According to ωB97M-V//ωB97X-D3(BJ), the gas-phase ion-pair formation e⁻ + Te(OH)(OtBu) → Te(OtBu)⁺ + OH⁻ + e⁻ (remark: not checked against measurements) has a thermochemical threshold energy at 0 K of 9.08 eV.

At the r²SCAN level, a complex of a substitutional Cd impurity at the Ga site and a substitutional S impurity at the N site in α-gallium nitride (charge state 0) (remark: such values missed their lab check, which had only other elements) shows an initial-state Ga 2p binding-energy shift from the perfect crystal (mean over 3 atoms 2.8 Å from the defect's centre) of 0.46 eV, an initial-state Ga 2p binding-energy shift from the perfect crystal (one atom 3.3 Å from the defect's centre) of -0.16 eV, an initial-state Ga 2p binding-energy shift from the perfect crystal (mean over 2 atoms 3.8 Å from the defect's centre) of -0.14 eV and an initial-state Ga 2p binding-energy shift from the perfect crystal (mean over 2 atoms 4.0 Å from the defect's centre) of -0.15 eV.

According to rev-vdW-DF2, atomic Al adsorbed on Al-terminated NiAl(100) has a shortest bond from adsorbate Al to surface Al of 2.62 Å.

At the r2SCAN with half a core hole level, an O atom (neighbours Zn at 1.84 Å (which has 3 O), Ga at 1.85 Å (4 O), Zn at 1.89 Å (3 O); 2.8 Å from the defect) at an O vacancy (charge +2; the missing O was bonded to 1 In and 3 Zn; nearest metals In at 2.2 Å, Zn at 2.3 Å, Zn at 2.4 Å, Zn at 2.5 Å and Ga at 3.6 Å) in low-density amorphous InGaZnO4 (5.24 g/cm³) (spectrum broadened by 1 eV, photon energies calibrated using the experimental ZnO peak) (remark: such values missed their lab check; a learned potential made the glass; includes a lasting rearrangement of the glass) shows an onset of the O K-edge absorption (where the cross-section reaches 0.25 Mb) of 532.25 eV, a centroid of the O K-edge absorption (over 528 to 548 eV) of 539.23 eV, a peak energy of the O K-edge absorption (1st of 3 peaks) of 535.4 eV, a peak energy of the O K-edge absorption (2nd of 3 peaks) of 540.7 eV and a peak energy of the O K-edge absorption (3rd of 3 peaks) of 543.2 eV.

According to r2SCAN+rVV10//rev-vdW-DF2, the reaction MoO2Cl2* → MoO2Cl* + Cl* on Mo(321) precovered with 7.2 CH3 per nm² (1.11 nm² cell) (remark: the same calculation in rev-vdW-DF2 missed its lab check on clean surfaces' barriers; the layer rearranges into a higher form than its reference, and a lower one may exist; the barrier may be too high, as the path starts above the reactants' lowest state; the search may have missed a lower arrangement of the layer; no saddle was found on the path) has an energy of the proposed path's top above the adsorbed reactant of 0.46 eV.

According to HSE06 on r2SCAN geometries, Te_Sb at the Sb core of the 90° Shockley partial dislocation in aluminum antimonide [F-43m] (Burgers vector 1/6⟨112⟩, line along ⟨110⟩, glide plane (111), core structure: glide set, with the double-period reconstruction, one defect per 17.5 Å of line) (remark: the same calculation in r2SCAN missed its lab check in Si; the core shifts or is rebuilt, so it depends on the defects' spacing; includes the potential of a charged line, which depends on the cell) has a binding energy to the dislocation (positive if they attract, Fermi level 0.31 eV above the valence band) of -0.11 eV and a binding energy to the dislocation (positive if they attract, Fermi level 1.01 eV above the valence band) of 1.19 eV.

At the HSE06 on r2SCAN geometries level, C2/m β-Ga2O3 with 5.56% I-for-O substitution (3.2×10²¹ dopants per cm³) (neutral dopant array, 3 Ga nearest neighbours (1 tetrahedral), unrelaxed cell (undoped r2SCAN lattice), SOC off) (remark: not checked against measurements) shows a Fermi level above the conduction band edge (undoped host with as many electrons in rigid bands) of 1.933 eV and a density of states at the Fermi level (undoped host with as many electrons in rigid bands) of 3.4e+21 per eV per cm³.

According to RPBE//rev-vdW-DF2, CHCCHCHO(a) → CHCHCCH(a) + O(a) on the Pt(111) facet (remark: not checked against measurements) has a reaction energy (each species adsorbed separately) of 0.63 eV.